DFT results

We ran r2SCAN+rVV10 on EuHg7Zn8Se8S8 (#160) and found that its crystallographic density Dx is 6.32 g/cm³, its decomposition energy (negative if stable) is 113 meV per atom and its cohesion energy is 2.73 eV per atom.